* TaNb<sub>2</sub>Mn [No. 71], in the unit cell of HfNb<sub>2</sub>Mn: r²SCAN N(E) within ~0.2 eV of E<sub>F</sub> 0.588 states/eV per atom, Fermi velocity averaged over the Fermi surface 5.094 10⁵ m/s